{"formula": "Ta3Si", "sg": "P42/n, No. 86", "case": "ruthenium dissolved at low concentration", "xc": "DFT-r2SCAN", "ΔH_sol(Ru on Si site) [eV]": 0.28, "ΔH_sol(Ru on Si site) at saturation [eV]": 1.53, "volume change per Ru atom substituting for Si [Å^3]": 3.6, "binding energy E_bind of the Ru–vacancy pair (Ru on the Si sublattice) [eV]": 0.26}
{"formula": "La4GeN3", "sg": "P21/m, No. 11", "case": "(101) slab", "xc": "DFT-r2SCAN", "remark": "on (101), N next to La, H to N", "adsorption energy ΔE_ads of NH3 dissociated into neighboring fragments, calculated with r2SCAN [eV]": -0.99}
{"formula": "V3Be2Si", "sg": "Cmcm, No. 63", "case": "(043) slab", "xc": "DFT-r2SCAN", "specific surface energy [J/m2]": 3.1}
{"formula": "alpha-tungsten monoboride", "xc": "DFT-PBEsol", "rigidity modulus [GPa]": 217, "modulus of elasticity in tension [GPa]": 542, "observed": "WB (β, orthorhombic Bf CrB-type, Cmcm): Young's modulus = 608 GPa"}
{"formula": "Na8La10N2S17", "sg": "Cm, No. 8", "xc": "DFT-r2SCAN", "rigidity modulus [GPa]": 27, "modulus of elasticity in tension [GPa]": 67}
{"formula": "Sc4GaN3", "sg": "P63/mmc", "case": "dilute O solute", "xc": "DFT-r2SCAN", "ΔH_sol(O on N site) [eV]": -6.19, "ΔH_sol(O on N site) at saturation [eV]": 0.33, "volume change per O atom substituting for N [Å^3]": -1.7}
{"formula": "NaLuCl4", "sg": "Pbcn, No. 60", "case": "(001) slab", "xc": "DFT-r2SCAN", "CO adsorption energy with the functional used in this calculation [eV]": -0.55}
{"formula": "CsNb3O6", "sg": "P-62m", "xc": "r2SCAN+rVV10", "net magnetization [T]": 0.00}